Computed values

formula  system  functional  d_min(Re-Cu) at the Re solute [angstrom]  Bader charge of solute Re [e]  atomic magnetic moment of the Re solute, Hirshfeld partitioning [μ_B]  rhenium solute atomic volume from Voronoi analysis [Å³]
fcc Cu symmetric tilt Σ5 (210)/[001] GB with Re solute  site of lowest segregation energy, one solute atom per 0.86 nm²  r2SCAN meta-GGA  2.61  0.06  0.00  13.5